First-principles data

At the HSE06 on r²SCAN+rVV10 geometries level, ZrO₂, tetragonal, S.G. P42/nmc, cation sites 6.25% La and 3.12% Mo (fully relaxed, single Zr₂₉La₂MoO₆₄ SQS) (remark: not checked against measurements) shows a computed band gap E_g (counting any defect levels) of 3.80 eV.

At the r²SCAN level, monoclinic (P21/c) HfO₂ with La on 12.5% and Si on 6.25% of cation sites and compensating vacancies on 3.12% of O sites (fully relaxed, single Hf₂₆La₄Si₂O₆₂ SQS) (remark: not checked against measurements; a more distorted form of the stress-free monoclinic phase is lower) shows a computed band gap E_g (counting any defect levels) of 4.34 eV.

According to r²SCAN+rVV10, perovskite-phase CaTiO₃ with 1 lanthanum and 1 lithium co-substituted for calcium in every 8 formula units (lowest-energy configuration found, zero stress, space group Pm) (remark: not checked against measurements) has a computed band gap E_g of 2.90 eV.

According to HSE06 on r²SCAN+rVV10 geometries, monoclinic (P21/c) Hf0.5Zr0.5O2 with La on 12.5% of the cation sites and Mo on 6.25% of the cation sites (stress-free, one quasi-random Hf13Zr13La4Mo2O64 cell) (remark: not checked against measurements; the monoclinic phase is strongly distorted) has a computed band gap E_g (counting any defect levels) of 3.27 eV.

According to HSE06 on r²SCAN+rVV10 geometries, an α-In2Se3-type monolayer of Al2Se2Te (Se-Al-Te-Al-Se from the bottom) (relaxed from a polar start, fourfold metal below and sixfold above) (remark: not checked against measurements; another form is lower than the polar one) has a computed band gap E_g of 1.09 eV.

According to GGA-PBEsol, perovskite-phase BaZrO₃ with 1 yttrium and 1 niobium co-substituted for zirconium in every 8 formula units (lowest-energy configuration found, relaxed to zero stress, space group P4/m) (remark: not checked against measurements) has a computed band gap E_g of 2.60 eV.

At the HSE06 on r²SCAN+rVV10 geometries level, antipolar orthorhombic (Pbca) ZrO2 with Ga on 9.38% of the cation sites and V on 9.38% of the cation sites (stress-free, one quasi-random Zr26Ga3V3O64 cell) (remark: not checked against measurements) shows a computed band gap E_g (counting any defect levels) of 3.25 eV.

At the HSE06 on r²SCAN+rVV10 geometries level, Si,Ti co-doped antipolar orthorhombic Pbca ZrO₂ with 3.12% Si and 3.12% Ti on the cation sites (fully relaxed, single Zr₃₀SiTiO₆₄ SQS) (remark: not checked against measurements) shows a computed band gap E_g (counting any defect levels) of 4.63 eV.

At the HSE06 on r²SCAN+rVV10 geometries level, indium-doped ZrO₂, antipolar orthorhombic phase (Pbca), 6.25% of cation sites doped, 1.56% of oxygen sites vacant as compensation (in-plane cell vectors of the polar phase's (001) plane scaled by -2% biaxial strain, own orientation of lowest energy, one special quasi-random Zr₃₀In₂O₆₃ cell) (remark: not checked against measurements) shows a computed band gap E_g (counting any defect levels) of 4.96 eV.

According to HSE06 on r²SCAN+rVV10 geometries, polar orthorhombic (Pca21) ZrO₂ with Sc on 6.25% of the cation sites and W on 3.12% of the cation sites (σ = 0, one Zr₂₉Sc₂WO₆₄ SQS supercell, coherent polarization reversal with polar/spacer layer exchange) (remark: the band's highest image may be no saddle; another path to the same state is lower) has a computed band gap E_g (at the transition state) of 4.59 eV.

According to HSE06 on r²SCAN+rVV10 geometries, perovskite-phase SrZrO₃ with 1 indium and 1 niobium co-substituted for zirconium in every 8 formula units (lowest-energy configuration found, relaxed to zero stress, space group P1̄) (remark: not checked against measurements) has a computed band gap E_g of 4.27 eV.

At the HSE06 on r²SCAN+rVV10 geometries level, ZrO₂ (polar orthorhombic, No. 29) doped with La on 6.25% of cation sites and H on 3.12% of anion sites (σ = 0, Zr₃₀La₂O₆₂H₂ SQS (one configuration), lowest path found for P reversal of 32 f.u., no constraint on the path) shows a computed band gap E_g (at the transition state) of 5.25 eV.

According to r²SCAN+rVV10, La-doped polar orthorhombic ZrO₂ (Pca2₁) with La on 6.25% of cation sites and charge-compensating vacancies on 1.56% of O sites (in-plane cell vectors of the polar phase's (111) plane scaled by +2% biaxial strain, own orientation of lowest energy, one special quasi-random Zr₃₀La₂O₆₃ cell) (remark: not checked against measurements) has a computed band gap E_g (counting any defect levels) of 3.87 eV.

At the LDA level, layered hexagonal (held flat) AlN with P on 4.17% of the anion sites (stress-free, Al48P2N46 cell) (remark: the same calculation in HSE06 missed its lab check) shows a computed band gap E_g (counting any defect levels) of 2.88 eV.

At the r²SCAN level, zinc blende AlN co-doped with 8.33% Sr and 8.33% Ti on the cation sites (fully relaxed, single Al₄₀Sr₄Ti₄N₄₈ SQS) (remark: the same calculation in HSE06 missed its lab check) shows a computed band gap E_g (counting any defect levels) of 1.91 eV.

According to HSE06 on r²SCAN+rVV10 geometries, polar orthorhombic (Pca21) HfO₂ with Y on 6.25% of the cation sites and Nb on 6.25% of the cation sites (film orientation (001), biaxial strain 0%, one Hf₂₈Y₂Nb₂O₆₄ SQS, switching path: uniform, via tetragonal) has a computed band gap E_g (at the transition state) of 4.80 eV.

According to HSE06 on r²SCAN+rVV10 geometries, a bilayer of PtSSe (Se-Pt-S from the bottom) on GaS in AbbA BcA stacking (sites lettered from the bottom, anions in capitals, strained to a common lattice) (remark: not checked against measurements) has a computed band gap E_g of 2.29 eV.

According to HSE06 on r²SCAN+rVV10 geometries, polar orthorhombic (Pca21) HfO₂ with Al on 6.25% of the cation sites and Ta on 6.25% of the cation sites ((001)-oriented film at 0% epitaxial strain, biaxial, one Hf₂₈Al₂Ta₂O₆₄ special quasirandom structure, uniform switching through the Pbcm phase, oxygen ions passing through the cation planes) has a computed band gap E_g (at the transition state) of 5.33 eV.

At the LDA level, perovskite-phase BaTiO₃ with 1 aluminum and 1 niobium co-substituted for titanium in every 8 formula units (most stable configuration found, cell and ions fully relaxed, Cm symmetry) (remark: not checked against measurements) shows a computed band gap E_g of 1.79 eV.

At the HSE06 on r²SCAN+rVV10 geometries level, co-substituted layered hexagonal Al₀.₆₇Sc₀.₃₃N (no buckling allowed) with Zn at a cation fraction of 4.17% and O at an anion fraction of 4.17% (fully relaxed, single Al₃₀Sc₁₆Zn₂N₄₆O₂ SQS) (remark: this method missed its lab check) shows a computed band gap E_g (counting any defect levels) of 2.75 eV.

According to HSE06 on r²SCAN+rVV10 geometries, wurtzite Al0.75Sc0.25N with Zn on 2.08% of the cation sites and Hf on 2.08% of the cation sites (stress-free, one quasi-random Al34Sc12HfZnN48 cell, lowest unconstrained path found for polarization reversal in 48 formula units) has a computed band gap E_g (at the transition state) of 4.06 eV.

At the HSE06 on r²SCAN+rVV10 geometries level, wurtzite GaN with Sr on 4.17% of the cation sites and Si on 4.17% of the cation sites (stress-free, one quasi-random Ga44Sr2Si2N48 cell, lowest unconstrained path found for polarization reversal in 48 formula units) shows a computed band gap E_g (at the transition state) of 2.61 eV.

According to HSE06 on r²SCAN+rVV10 geometries, zinc blende GaN co-doped with 4.17% Li and 4.17% Nb on the cation sites (fully relaxed, single Ga₄₄Li₂Nb₂N₄₈ SQS) (remark: this method missed its lab check) has a computed band gap E_g (counting any defect levels) of 1.72 eV.

At the HSE06 on r²SCAN+rVV10 geometries level, the zinc-blende phase of Al₀.₆₇Sc₀.₃₃N in which hafnium substitutes for 4.17% of the cations and carbon for 4.17% of the anions (fully relaxed, single Al₃₀Sc₁₆Hf₂C₂N₄₆ SQS) (remark: this method missed its lab check) shows a computed band gap E_g (counting any defect levels) of 3.06 eV.

According to LDA, monoclinic HfO₂ (P21/c) alloyed with Ga and V at 9.38% and 9.38% of the metal sites, respectively (fully relaxed, single Hf₂₆Ga₃V₃O₆₄ SQS) (remark: not checked against measurements) has a computed band gap E_g (counting any defect levels) of 1.87 eV.

According to rev-vdW-DF2, the SnSSe-on-HfSe₂ bilayer, AbC AbC stacked, with the SnSSe layer ordered S-Sn-Se upward (stacking listed bottom to top, anions in uppercase, layers strained to a common in-plane lattice constant) (remark: not checked against measurements) has a computed band gap E_g of 0.21 eV.

At the r²SCAN+rVV10 level, layered hexagonal (held flat) GaN with Zn on 8.33% of the cation sites and Si on 8.33% of the cation sites (clamped to the wurtzite phase's (0001) plane at 0% biaxial strain, one quasi-random Ga40Zn4Si4N48 cell) (remark: the same calculation in HSE06 missed its lab check) shows a computed band gap E_g (counting any defect levels) of 2.12 eV.

At the HSE level, S-for-anion substituted Pca21 ZrO₂, 1.56% of the anion sites (no external stress, supercell composition Zr₃₂O₆₃S) (remark: not checked against measurements) shows a computed band gap E_g (counting any defect levels) of 4.51 eV.

According to rev-vdW-DF2 with spin-orbit coupling, a bilayer of GaSe-type Ga2SeTe (Se-Ga-Ga-Te from the bottom) on ZrSe2 in AbC AccA stacking (stacking listed bottom to top, anions in uppercase, layers strained to a common in-plane lattice constant) (remark: not checked against measurements; rough, as the gap is nearly or fully closed; a negative gap means that bands overlap) has a computed band gap E_g of -0.01 eV.

According to rev-vdW-DF2, a 6-layer stack of BN in Ab Bc Ca Ab Ca Ab stacking (stacking notation starts at the bottom, capitals mark anions) (remark: not checked against measurements) has a computed band gap E_g of 3.97 eV.

At the HSE06 on r²SCAN+rVV10 geometries level, wurtzite AlN with 8.33% of the anions replaced by As (homogeneous ferroelectric switching via the layered hexagonal (h-BN-like) state, Al₄₈N₄₄As₄ supercell, zero external stress) shows a computed band gap E_g (at the transition state) of 2.79 eV.

According to r²SCAN, P21/c HfO₂ with 6.25% of the cations replaced by Sr, charge-balanced by O vacancies at 3.12% site concentration (in-plane cell vectors of the polar phase's (111) plane scaled by +2% biaxial strain, own orientation of lowest energy, one special quasi-random Hf₃₀Sr₂O₆₂ cell) (remark: not checked against measurements) has a computed band gap E_g (counting any defect levels) of 4.07 eV.